P42/mnm SnO2(110) on Fdd2 TiP2S6(110)
functional: r²SCAN+rVV10 with HSE06 band edges
band offset VBM(SnO2) − VBM(TiP2S6): -1.26 eV
band offset CBM(SnO2) − CBM(TiP2S6): -0.73 eV